Simulation summary

* reaction Ir(EtCp)(chd)* + O* → Ir(cyclo[C(CHCH3)CHCHCHCH])(chd)* + OH* on Ir(111), chd: 1,3-cyclohexadiene: harmonic transition-state theory on r2SCAN+rVV10//rev-vdW-DF2 (remark: the same calculation in rev-vdW-DF2 missed its lab check on barriers; an adsorbate's ring lies on the surface, and has nearly left its metal) log10 k_b (s⁻¹ per site, unit coverages) at 300 °C -24.0
* F loss from SiCl3F* to give SiCl3* and F* on the Si-terminated (210) facet of HfSi (axis convention b < c < a): harmonic transition-state theory on RPBE//rev-vdW-DF2 (remark: the path may rise further; only an estimate, as no saddle converged; further bonds break past the saddle) log10 k_b (s⁻¹ per site, unit coverages) at 300 °C -1.8, log10 of the reactive sticking coefficient at 300 °C -6.7
* reaction Rh(EtCp)(cod)* + H* → Rh(cod)* + EtCpH* on Rh(100), EtCpH: 1-ethylcyclopentadiene, cod: 1,5-cyclooctadiene: harmonic transition-state theory on RPBE//rev-vdW-DF2 (remark: the program warned about an electronic state; only an estimate, as no saddle converged) log10 k_b (s⁻¹ per site, unit coverages) at 300 °C -7.1
* reaction Si3H8* → SiH3SiH2SiH2* + H* on Si-terminated PtSi(011) (axes b < a < c) precovered with 3.8 CH2CHCH2 per nm², 1.58 nm² cell: harmonic transition-state theory on RPBE//rev-vdW-DF2 (remark: the saddle has no imaginary mode on a rigid slab) log10 k_b (s⁻¹ per site, unit coverages) at 300 °C -3.8, log10 of the unblocked reaction probability per gas-surface encounter at 300 °C (no blocking by the layer) -21.1
* H abstraction from adsorbed SiH3OC(CH3)(CHC(CH3)(O)) to give adsorbed SiH2OC(CH3)(CHC(CH3)(O)) and adsorbed H on the Ni/Si-terminated NiSi(010) surface (axes b < a < c): harmonic transition-state theory on rev-vdW-DF2 (remark: this method missed its lab check on barriers; the barrier may be too low, as DFT didn't follow the whole path) log10 k_b (s⁻¹ per site, unit coverages) at 300 °C 6.2, log10 of the reactive sticking coefficient at 300 °C 0.0
* H2* → 2 H* on aluminum-terminated RuAl(100) precovered with 5.6 iodine atoms per square nanometre, 1.07 nm² cell: harmonic transition-state theory on rev-vdW-DF2 (remark: this method missed its lab check on clean surfaces' barriers) log10 k_b (s⁻¹ per site, unit coverages) at 300 °C 2.5, log10 of the unblocked reaction probability per gas-surface encounter at 300 °C (no blocking by the layer) -9.4
* the reaction SiH4* + F* → SiH3* + HF* on Ru(0001) precovered with 11.8 F per nm², 1.02 nm² cell: harmonic transition-state theory on r2SCAN+rVV10//rev-vdW-DF2 (remark: the same calculation in rev-vdW-DF2 missed its lab check on clean surfaces' barriers; an adsorbed state may be short-lived; the barrier may be too high, as the path starts above the reactants' lowest state; only an estimate, as no saddle converged) log10 k_b (s⁻¹ per site, unit coverages) at 300 °C -8.2
* I loss from SiBr2I2* to give SiBr2I* and I* on the Si-terminated (210) facet of TiSi (axis convention b < c < a): harmonic transition-state theory on RPBE//rev-vdW-DF2 (remark: it probably has a faster way to split; no saddle, as the path falls straight to the products; further bonds break past the saddle) log10 k_b (s⁻¹ per site, unit coverages) at 300 °C 4.4, log10 of the reactive sticking coefficient at 300 °C -0.7
* SiH3CH3(ads) → SiH2CH3(ads) + H(ads) on NbSi2(10-12) (Si termination, Nb precoverage 16.9 nm⁻²), 1.53 nm² cell: harmonic transition-state theory on rev-vdW-DF2 (remark: this method missed its lab check on clean surfaces' barriers; the surface itself rearranges; the layer rearranges into a lower form than its reference; an adsorbed state may be short-lived; the layer is metastable; no saddle, as the path falls straight to the products; may be too fast, as any rise to the separated fragments isn't counted) log10 k_b (s⁻¹ per site, unit coverages) at 300 °C 4.4
* CH4* → CH3* + H* on Si-terminated CoSi2(111) with 5.4 CH3 nm⁻² preadsorbed, 1.12 nm² cell: harmonic transition-state theory on RPBE//rev-vdW-DF2 (remark: the surface itself rearranges; the layer rearranges into a lower form than its reference) log10 k_b (s⁻¹ per site, unit coverages) at 300 °C -4.1
* reaction Al(CH3CH(CH2)CH3)(MeCp)* → Al(CH3CH(CH2)CH3)* + (MeCp)* on Al-terminated D023-ZrAl3(110): harmonic transition-state theory on r2SCAN+rVV10//rev-vdW-DF2 (remark: the same calculation in rev-vdW-DF2 missed its lab check on barriers; no saddle, as the path falls straight to the products) log10 k_b (s⁻¹ per site, unit coverages) at 300 °C 10.3